Computed values

[LAK on r2SCAN geometries] amorphous InGaZnO4 with a low mass density of 5.24 g cm⁻³, O atom (bonded to 1 In, 1 Ga and 1 Zn; 3.97 Å from the defect) at interstitial H (charge -1; as a hydroxyl; nearest metals Zn at 2.5 Å, In at 2.7 Å, Zn at 2.7 Å, Ga at 3.0 Å and Zn at 3.2 Å) (remark: such values missed their lab check; a learned potential made the glass; metals trap two of the electrons, and in HSE06 such forms are almost never as stable as charge +1; includes a lasting rearrangement of the glass; the sign means little, as η is near 1): quadrupole coupling C_Q of ¹⁷O = -4.04 MHz